Simulation summary

compound & symmetry & system & method & remark & Ta 4f core-level shift with respect to Ta_Hf in the +1 charge state [eV] \\
\hline
HfZrO4 & Pc & N–Ta complex (NO–TaHf), polar orthorhombic phase, Hf and Zr in alternate (001) planes, charge -2, on the O site with 2 Hf at 2.13 to 2.25 Å and 2 Zr at 2.13 to 2.26 Å, atom: Ta with 1 N at 1.98 Å and 5 O at 2.06 to 2.23 Å, part of the defect & PBEsol ΔSCF on r²SCAN geometries & such values missed their lab check, which had only other elements; the frozen core may make Ta's shifts 10 to 20% too large & -2.60 \\